{"compound": "AuPd2", "space_group": "Fm-3m, cubic", "method": "rSCAN", "calculated E_gap [eV]": 0.0}
{"compound": "CoNi2Al3", "space_group": "P4/mmm, tetragonal", "method": "PET-OMAD-S (machine-learned potential)", "volume per atom [Å³ per atom]": 12}